Computed values

Crystal	Case	Functional	Remark	Nuclear quadrupole coupling constant C_Q of ¹⁷O [MHz]
a-In-Ga-O (cation ratio In:Ga = 1:5)	O atom (bonded to 1 In and 2 Ga at 1.86 to 2.04 Å), pristine, quenched model 7	HSE06 on r²SCAN geometries	such values missed their lab check; a learned potential made the glass	5.41